Calculated properties

elemental silicon, interstitial H atom paired with an Au substitutional (H$_\text{i}$–Au$_\text{Si}$), charge 0, spin 1, about Cs symmetry, nucleus: Si with 4 Si at 2.36 Å, 5.97 Å from the atom with the most spin, mean of 2 alike / r2SCAN on HSE06 geometries (remark: the ground state is unsure) / Voronoi atomic spin population ρ: 0.036 electrons
4H-carborundum, native Si interstitial (Si$_\text{i}$), 4H polytype, charge -1, spin 1/2, about C1 symmetry, nucleus: Si with 2 C at 1.84 to 1.87 Å and 4 Si at 2.04 to 2.55 Å, part of the defect, 2.04 Å from the atom with the most spin / PBEsol on HSE06 geometries (remark: this charge is never the stable one) / Voronoi atomic spin population ρ: 0.039 electrons
monoclinic HfO2 (space group P21/c), interstitial Ni, charge +1, spin 1/2, about Ci symmetry, nucleus: Ni with 4 O at 1.98 to 1.99 Å and 2 Hf at 2.47 to 2.48 Å, part of the defect and with the most spin / PBEsol on HSE06 geometries / Voronoi atomic spin population ρ: 0.795 electrons
β-trisilicon tetranitride, interstitial O atom paired with substitutional Al on the Si site (O$_\text{i}$–Al$_\text{Si}$), charge 0, spin 1/2, about C1 symmetry, nucleus: Si with 4 N at 1.72 to 1.74 Å, 3.07 Å from the atom with the most spin / hybrid DFT (HSE06) / Voronoi atomic spin population ρ: 0.001 electrons / PAW-sphere s spin population of the atom: -0.001 electrons / atomic p spin population ρ$_{p}$ (PAW sphere): -0.004 electrons / N$_{d}$↑ − N$_{d}$↓ in the atom's PAW sphere: 0.003 electrons
alpha-quartz silicon(IV) oxide, Si monovacancy (V$_\text{Si}$), charge -3, spin 1/2, about C1 symmetry, nucleus: Si with 4 O at 1.61 to 1.64 Å, 1.61 Å from the atom with the most spin / r2SCAN on HSE06 geometries (remark: HSE06, which gave the structure, may spread the hole too far) / Voronoi atomic spin population ρ: 0.001 electrons